Compound & Symmetry & experimental value & Functional & Computed band gap [eV] \\
\hline
TlCo2AlO6 & C2/m & - & hybrid DFT (HSE06) & 2.82 \\
tarbuttite (zinc hydroxyphosphate) & - & - & hybrid DFT (HSE06) & 5.43 \\
triclinic Cs$_2$Sr$_4$I$_9$ & P$\bar{1}$ & - & hybrid DFT (HSE06) & 0.78 \\
Sr2CrRuO6 & P4/mcc & - & r2SCAN+U & 0.62 \\
orthorhombic CeLuPaO$_6$ & Cmcm & - & hybrid DFT (HSE06) & 3.53 \\
tetragonal Eu$_2$MoO$_6$ & I$\bar{4}$2m & - & DFT (r2SCAN) & 0.07 \\
tetragonal lithium perrhenate (LiReO$_4$) & I$\bar{4}$ & - & hybrid DFT (HSE06) & 5.97 \\
orthorhombic Pb$_2$GaCl$_7$ & Pmn2$_1$ & - & hybrid DFT (HSE06) & 4.83 \\
cubic Rb$_3$BiS$_3$ & P2$_1$3 & - & HSEsol & 3.42 \\
trigonal aluminum metaborate (AlB$_3$O$_6$) & P$\bar{3}$1m & - & hybrid DFT (HSE06) & 8.13 \\
orthorhombic perovskite potassium cadmium fluoride & - & - & hybrid DFT (HSE06) & 5.42 \\
LaSF & P4/nmm & optical gap = 3.0 eV (tetragonal, PbFCl type, diffuse reflectance) & hybrid DFT (HSE06) & 2.39 \\